DFT results

the reaction CH2CHO* + O* → CHCHO* + OH* on Mo(321) by harmonic transition-state theory on r²SCAN+rVV10//rev-vdW-DF2 (remark: the same calculation in rev-vdW-DF2 missed its lab check on barriers) -> common logarithm of the rate constant of the forward reaction in s⁻¹ per site, at 200 °C and unit coverages -1.3, common logarithm of the rate constant of the forward reaction in s⁻¹ per site, at 300 °C and unit coverages 1.2, common logarithm of the rate constant of the forward reaction in s⁻¹ per site, at 400 °C and unit coverages 3.0, common logarithm of the rate constant of the back reaction in s⁻¹ per site, at 300 °C and unit coverages 3.5
reaction acac* → CH3C(O)CHC(CH2)O* + H* on Si-terminated PtSi(011) (axes b < a < c), acac: acetylacetonate by harmonic transition-state theory on rev-vdW-DF2 (remark: this method missed its lab check on barriers) -> base-10 logarithm of the forward reaction rate constant in s⁻¹ at 200 °C 8.8, base-10 logarithm of the forward reaction rate constant in s⁻¹ at 300 °C 9.3, base-10 logarithm of the forward reaction rate constant in s⁻¹ at 400 °C 9.7, common logarithm of the rate constant of the back reaction in s⁻¹ per site, at 300 °C and unit coverages 4.9
Ru(0001): cyclo[CCCH<sub>2</sub>CH<sub>2</sub>CCHCH<sub>2</sub>CH]* → cyclo[CCCH<sub>2</sub>CH<sub>2</sub>CCCH<sub>2</sub>CH]* + H* by harmonic transition-state theory on rev-vdW-DF2 (remark: this method missed its lab check on barriers) -> base-10 logarithm of the forward reaction rate constant in s⁻¹ at 200 °C 11.3, base-10 logarithm of the forward reaction rate constant in s⁻¹ at 300 °C 11.7, base-10 logarithm of the forward reaction rate constant in s⁻¹ at 400 °C 11.9, common logarithm of the rate constant of the back reaction in s⁻¹ per site, at 300 °C and unit coverages 7.4
POF<sub>3</sub>* dissociation to PF<sub>3</sub>* + O* at the (111) surface of rhodium by harmonic transition-state theory on RPBE//rev-vdW-DF2 (remark: the reactant is unbound in this method, so this means little) -> base-10 logarithm of the forward reaction rate constant in s⁻¹ at 200 °C 12.1, base-10 logarithm of the forward reaction rate constant in s⁻¹ at 300 °C 12.3, base-10 logarithm of the forward reaction rate constant in s⁻¹ at 400 °C 12.4
reaction PF* → F* + P* on Mo/N-terminated β-Mo2N(001) by harmonic transition-state theory on rev-vdW-DF2 (remark: this method missed its lab check on barriers; the saddle is mainly another motion than the bond's breaking) -> base-10 logarithm of the forward reaction rate constant in s⁻¹ at 200 °C 8.1, base-10 logarithm of the forward reaction rate constant in s⁻¹ at 300 °C 8.9, base-10 logarithm of the forward reaction rate constant in s⁻¹ at 400 °C 9.4, common logarithm of the rate constant of the back reaction in s⁻¹ per site, at 300 °C and unit coverages -1.3
elementary step Al(CH<sub>3</sub>)<sub>3</sub>Cl* + * → Al(CH<sub>3</sub>)<sub>2</sub>Cl* + CH<sub>3</sub>* on Cu(111) by harmonic transition-state theory on RPBE//rev-vdW-DF2 -> base-10 logarithm of the forward reaction rate constant in s⁻¹ at 200 °C 9.9, base-10 logarithm of the forward reaction rate constant in s⁻¹ at 300 °C 10.3, base-10 logarithm of the forward reaction rate constant in s⁻¹ at 400 °C 10.6, common logarithm of the rate constant of the back reaction in s⁻¹ per site, at 300 °C and unit coverages 10.4
loss of one H atom from adsorbed CH<sub>3</sub>NHCCH<sub>2</sub> to the Co/Si-terminated CoSi(100) surface, leaving CH<sub>2</sub>CNHCH<sub>2</sub>* and H* by harmonic transition-state theory on optB88-vdW//rev-vdW-DF2 (remark: the same calculation in rev-vdW-DF2 missed its lab check on barriers) -> base-10 logarithm of the forward reaction rate constant in s⁻¹ at 200 °C 3.0, base-10 logarithm of the forward reaction rate constant in s⁻¹ at 300 °C 4.6, base-10 logarithm of the forward reaction rate constant in s⁻¹ at 400 °C 5.8, common logarithm of the rate constant of the back reaction in s⁻¹ per site, at 300 °C and unit coverages 7.8
the reaction CH3CHCH* → CH2CHCH* + H* on Si-terminated TaSi2(10-12) by harmonic transition-state theory on RPBE//rev-vdW-DF2 -> base-10 logarithm of the forward reaction rate constant in s⁻¹ at 200 °C -3.8, base-10 logarithm of the forward reaction rate constant in s⁻¹ at 300 °C -1.0, base-10 logarithm of the forward reaction rate constant in s⁻¹ at 400 °C 1.0, common logarithm of the rate constant of the back reaction in s⁻¹ per site, at 300 °C and unit coverages 1.0
the reaction Ti(NH2)Cl4* → Ti(HCl)(NH)Cl3* on N/Ti-terminated TiN(100) by harmonic transition-state theory on rev-vdW-DF2 (remark: this method missed its lab check on barriers) -> base-10 logarithm of the forward reaction rate constant in s⁻¹ at 200 °C 0.8, base-10 logarithm of the forward reaction rate constant in s⁻¹ at 300 °C 3.1, base-10 logarithm of the forward reaction rate constant in s⁻¹ at 400 °C 4.7, log10 of the reverse rate coefficient in s⁻¹ at 300 °C 11.8
the reaction SiBr3* → SiBr2* + Br* on W(110) by harmonic transition-state theory on RPBE//rev-vdW-DF2 (remark: a reactant or product has no intact minimum; further bonds break past the saddle) -> base-10 logarithm of the forward reaction rate constant in s⁻¹ at 200 °C 11.9, base-10 logarithm of the forward reaction rate constant in s⁻¹ at 300 °C 12.0, base-10 logarithm of the forward reaction rate constant in s⁻¹ at 400 °C 12.0
CH<sub>2</sub>C(C)C* dissociation to CHC(C)C* + H* at the (111) surface of nickel by harmonic transition-state theory on RPBE//rev-vdW-DF2 -> base-10 logarithm of the forward reaction rate constant in s⁻¹ at 200 °C -0.3, base-10 logarithm of the forward reaction rate constant in s⁻¹ at 300 °C 2.0, base-10 logarithm of the forward reaction rate constant in s⁻¹ at 400 °C 3.6, common logarithm of the rate constant of the back reaction in s⁻¹ per site, at 300 °C and unit coverages 8.5
HCO* → CH* + O* on Ir(111) precovered with 5.8 × 10¹⁴ CH cm⁻², 1.03 nm² cell by harmonic transition-state theory on RPBE//rev-vdW-DF2 (remark: the barrier may be too high, as the path starts above the reactants' lowest state) -> base-10 logarithm of the forward reaction rate constant in s⁻¹ at 200 °C -7.2, base-10 logarithm of the forward reaction rate constant in s⁻¹ at 300 °C -3.7, base-10 logarithm of the forward reaction rate constant in s⁻¹ at 400 °C -1.2, common logarithm of the rate constant of the back reaction in s⁻¹ per site, at 300 °C and unit coverages -0.8
surface reaction CH<sub>3</sub>NCH_ads → CH<sub>3</sub>N_ads + CH_ads on C54 TiSi<sub>2</sub>(111), Si termination by harmonic transition-state theory on rev-vdW-DF2 (remark: this method missed its lab check on barriers; the surface itself rearranges) -> base-10 logarithm of the forward reaction rate constant in s⁻¹ at 200 °C 4.9, base-10 logarithm of the forward reaction rate constant in s⁻¹ at 300 °C 6.5, base-10 logarithm of the forward reaction rate constant in s⁻¹ at 400 °C 7.6, common logarithm of the rate constant of the back reaction in s⁻¹ per site, at 300 °C and unit coverages 2.1
reaction CN* → C* + N* on Si-terminated hexagonal MoSi2(10-11) by harmonic transition-state theory on optB88-vdW//rev-vdW-DF2 (remark: the same calculation in rev-vdW-DF2 missed its lab check on barriers; the surface itself rearranges; a much lower path may exist) -> base-10 logarithm of the forward reaction rate constant in s⁻¹ at 200 °C -8.6, base-10 logarithm of the forward reaction rate constant in s⁻¹ at 300 °C -4.9, base-10 logarithm of the forward reaction rate constant in s⁻¹ at 400 °C -2.3
reaction Al(C2H5)2(Cp)* → Al(C2H5)2* + (Cp)* on Al/Sc-terminated Al3Sc(111) by harmonic transition-state theory on optB88-vdW//rev-vdW-DF2 (remark: the same calculation in rev-vdW-DF2 missed its lab check on barriers) -> base-10 logarithm of the forward reaction rate constant in s⁻¹ at 200 °C 12.4, base-10 logarithm of the forward reaction rate constant in s⁻¹ at 300 °C 12.6, base-10 logarithm of the forward reaction rate constant in s⁻¹ at 400 °C 12.8, common logarithm of the rate constant of the back reaction in s⁻¹ per site, at 300 °C and unit coverages 2.6, common logarithm of the reaction probability per molecule striking the surface from the gas at 300 °C 0.0
reaction Cu(acac)* → Cu* + acac* on Al-terminated θ-CuAl2(001), acac: acetylacetonate by harmonic transition-state theory on optB88-vdW//rev-vdW-DF2 (remark: the same calculation in rev-vdW-DF2 missed its lab check on barriers; the surface itself rearranges; the saddle has no imaginary mode on a rigid slab) -> base-10 logarithm of the forward reaction rate constant in s⁻¹ at 200 °C 9.5, base-10 logarithm of the forward reaction rate constant in s⁻¹ at 300 °C 10.1, base-10 logarithm of the forward reaction rate constant in s⁻¹ at 400 °C 10.5, common logarithm of the rate constant of the back reaction in s⁻¹ per site, at 300 °C and unit coverages 8.2
the reaction Al(C2H5)Br* → AlBr* + C2H5* on Al-terminated Al3Ta(110) by harmonic transition-state theory on optB88-vdW//rev-vdW-DF2 (remark: the same calculation in rev-vdW-DF2 missed its lab check on barriers; the saddle has no imaginary mode on a rigid slab) -> base-10 logarithm of the forward reaction rate constant in s⁻¹ at 200 °C 3.5, base-10 logarithm of the forward reaction rate constant in s⁻¹ at 300 °C 5.0, base-10 logarithm of the forward reaction rate constant in s⁻¹ at 400 °C 6.1